Calculated properties

With r2SCAN+D4, we obtain for InCu2Ca (space group R-3m, No. 166) a density of states within about 0.2 eV of the Fermi level of 0.387 states/eV per atom and a mean Fermi velocity of 7.973 10⁵ m/s. Calculations on TaRu3 (space group Pmm2) (on the lattice of CrRu3) with MS-PBEl yield a density of states within about 0.2 eV of the Fermi level of 0.944 states/eV per atom and a mean Fermi velocity of 4.047 10⁵ m/s. With DFT (PBEsol), we obtain for CuPtW2Nb4 (space group R-3m, No. 166) a density of states within about 0.2 eV of the Fermi level of 1.034 states/eV per atom, a shear modulus (Hill average) of 56.90 GPa, a Young's modulus (Hill average) of 157.5 GPa, an elastic constant C11 of 326.1 GPa, an elastic constant C12 of 185.5 GPa and an elastic constant C13 of 166.5 GPa. Calculations on Nb5MnPt4 (space group P4/mmm) (on the lattice of Nb5MnRh4) with DFT (r2SCAN) yield a density of states within about 0.2 eV of the Fermi level of 0.768 states/eV per atom. With DFT (LDA), we obtain for Ti3VN4 (space group Cmmm) (-2.25% biaxial strain in the (001) plane) a density of states within about 0.2 eV of the Fermi level of 0.467 states/eV per atom. Calculations on NiCo2HfSi5 (space group P3m1, No. 156) (uniaxial strain ∥ [0001]: +0.8%) with SOGGA yield a density of states within about 0.2 eV of the Fermi level of 0.387 states/eV per atom, an energy relative to the unstrained cell of 0.345 meV/atom and a uniaxial stress, positive in tension of 1.323 GPa. Calculations on Mo5Nb (space group Cmmm, No. 65) with AM05 yield a density of states within about 0.2 eV of the Fermi level of 0.535 states/eV per atom. With rev-vdW-DF2, we obtain for NiAuAgSb (space group P3m1, No. 156) a density of states within about 0.2 eV of the Fermi level of 0.413 states/eV per atom and a mean Fermi velocity of 6.596 10⁵ m/s. Calculations on cubic perovskite BaNbO3 (space group Pm-3m) (at 6 GPa) with vdW-DF-cx yield a density of states within about 0.2 eV of the Fermi level of 0.236 states/eV per atom. With DFT (r2SCAN), we obtain for Cu7Li3 (space group C2/m, No. 12) (lattice parameters set to Au3Cu7 values) a density of states within about 0.2 eV of the Fermi level of 0.313 states/eV per atom. Calculations on Ni3Pd3Co4 (space group P3m1, No. 156) (uniaxial strain ∥ [11-20]: -2%) with hybrid DFT (HSE06) yield a density of states within about 0.2 eV of the Fermi level of 0.334 states/eV per atom, a spin polarisation near the Fermi level of -29.77 % and a largest spin moment on one atom of 2.252 μB. Calculations on IrZr (space group P4/mmm, No. 123) with DFT (r2SCAN) yield a density of states within about 0.2 eV of the Fermi level of 0.860 states/eV per atom, a mean Fermi velocity of 5.102 10⁵ m/s, a shear modulus (Hill average) of 54.20 GPa, a Young's modulus (Hill average) of 149.4 GPa, an elastic constant C11 of 266.5 GPa and an elastic constant C12 of 152.2 GPa. Calculations on WNbTaHfC4 (space group Cm, No. 8) (uniaxial [001] strain of -1.5%, laterally clamped) with DFT (r2SCAN) yield a density of states within about 0.2 eV of the Fermi level of 0.292 states/eV per atom, an energy relative to the unstrained cell of 4.883 meV/atom and a uniaxial stress, positive in tension of -9.440 GPa. With DFT (PBEsol), we obtain for CoFeMn2 (space group Amm2, No. 38) a density of states within about 0.2 eV of the Fermi level of 1.303 states/eV per atom. Calculations on indium antimonide (space group R3m, No. 160) (lattice parameters set to BiSb values) with PBEsol+D3(BJ) yield a density of states within about 0.2 eV of the Fermi level of 0.685 states/eV per atom and a mean Fermi velocity of 9.359 10⁵ m/s. Calculations on YPd2Zn3 (space group P6/mmm) with hybrid DFT (HSE06) yield a density of states within about 0.2 eV of the Fermi level of 0.484 states/eV per atom. Calculations on GaPtHf4 (space group I422, No. 97) with MS-B86bl yield a density of states within about 0.2 eV of the Fermi level of 1.009 states/eV per atom. With DFT (PBEsol), we obtain for Pt4MgGa5 (space group Cm) (+2% uniaxial strain along [001], other dimensions held) a density of states within about 0.2 eV of the Fermi level of 0.269 states/eV per atom, an energy relative to the unstrained cell of 4.060 meV/atom and a uniaxial stress, positive in tension of 3.850 GPa. With DFT (r2SCAN), we obtain for InLaCa2Si (space group I4mm, No. 107) a density of states within about 0.2 eV of the Fermi level of 0.949 states/eV per atom. Calculations on Ti4HfC4P (space group I4/mmm, No. 139) (lattice parameters set to HfZr4C4P values) with LAK yield a density of states within about 0.2 eV of the Fermi level of 0.214 states/eV per atom. Calculations on Ni2PtMn (space group P4/mmm, No. 123) (lattice parameters set to MnPtPd2 values) with DFT (PBEsol) yield a density of states within about 0.2 eV of the Fermi level of 0.954 states/eV per atom, a mean Fermi velocity of 2.812 10⁵ m/s, a spin polarisation near the Fermi level of -25.98 %, a largest spin moment on one atom of 3.658 μB and an orbital moment of the most magnetic element of 0.039 μB. Calculations on In2CuAg2 (space group I4/mmm, No. 139) with DFT (r2SCAN) yield a density of states within about 0.2 eV of the Fermi level of 0.337 states/eV per atom. Calculations on Sn5CoU (space group P4/mmm, No. 123) with hybrid DFT (HSE06) yield a density of states within about 0.2 eV of the Fermi level of 0.439 states/eV per atom, a spin polarisation near the Fermi level of 26.65 % and a largest spin moment on one atom of 2.185 μB. With GW (G0W0@PBE), we obtain for titanium monosilicide (space group Cmmm, No. 65) (uniaxial [001] strain of +1.5%, laterally clamped) a density of states within about 0.2 eV of the Fermi level of 0.528 states/eV per atom and a mean Fermi velocity of 4.709 10⁵ m/s. Calculations on Pt2AgAuGa4 (space group Pm) (+2% biaxial strain in the (010) plane) with DFT (PBEsol) yield a density of states within about 0.2 eV of the Fermi level of 0.240 states/eV per atom and a mean in-plane stress, positive in tension of 1.980 GPa. With vdW-DF2, we obtain for KPrS2 (space group R-3m) (+1.6% biaxial strain in the (0001) plane, other dimensions held) (remark: doubtful: the cells may be in different spin or electronic states, so their differences needn't come from the stated change) a density of states within about 0.2 eV of the Fermi level of 1.674 states/eV per atom and a mean Fermi velocity of 0.455 10⁵ m/s. Calculations on NbHf4C4 (space group I4/m, No. 87) (biaxially strained by -3% in the (001) plane) with OFR2 yield a density of states within about 0.2 eV of the Fermi level of 0.441 states/eV per atom. Calculations on Ca2WTiO6 (space group C2/m) with DFT (LDA) yield a density of states within about 0.2 eV of the Fermi level of 0.339 states/eV per atom. Calculations on InCu2AgPd2 (space group P-6m2, No. 187) with DFT (LDA) yield a density of states within about 0.2 eV of the Fermi level of 0.350 states/eV per atom. With DFT (LDA), we obtain for YAlC (space group Cmcm) a density of states within about 0.2 eV of the Fermi level of 0.142 states/eV per atom. Calculations on BiInS2 (space group C2/c, No. 15) with mBEEF yield a density of states within about 0.2 eV of the Fermi level of 0.151 states/eV per atom. With DFT (r2SCAN), we obtain for Al3Ni3RuTi (space group Amm2, No. 38) (uniaxial [100] strain of +1.6%, laterally clamped) a density of states within about 0.2 eV of the Fermi level of 0.606 states/eV per atom, an energy relative to the unstrained cell of 2.938 meV/atom and a uniaxial stress, positive in tension of 5.045 GPa.